Simulation summary

4H-SiC [P6₃mc], nearest-neighbor Si_{C}–Si_{C} pair, 4H, charge state +1, spin 1/2, hh configuration on the C sublattice, near-Cs symmetry; PBEsol on HSE06 geometries; net unpaired spin on all carbon atoms combined: 0.31 electrons; net unpaired spin on all silicon atoms combined: 0.69 electrons
hafnium oxide (HfO₂) [Pca2₁], nearest-neighbor Sc_{Hf}–C_{O} pair, q = 0, S = 1/2, 3-fold coordinated O site with a mean Hf–O distance of 2.10 Å, approximate C1 symmetry; PBEsol on HSE06 geometries (remark: this charge is never the stable one; the electron may be partly the host's own); net unpaired spin on all carbon atoms combined: 0.56 electrons; net unpaired spin on all hafnium atoms combined: 0.15 electrons; net unpaired spin on all oxygen atoms combined: 0.28 electrons; net unpaired spin on all scandium atoms combined: 0.01 electrons
C [Fd-3m], nearest-neighbor O_{C}–Ge_{C} pair, q = +1, S = 1/2, approximate Cs symmetry; DD-PBE0 on HSE06 geometries; net unpaired spin on all carbon atoms combined: 0.90 electrons; net unpaired spin on all germanium atoms combined: 0.01 electrons; net unpaired spin on all oxygen atoms combined: 0.09 electrons